DFT results

Pd2CoGeSb7 (space group #1) was studied in DFT-PBEsol (remark: doubtful: the cell and its end members may not have kept one structure), where its excess enthalpy over a mechanical mixture of P-1 CoPd2Sb8 and P-1 CoPd2Ge8 equals -0.756 meV per atom.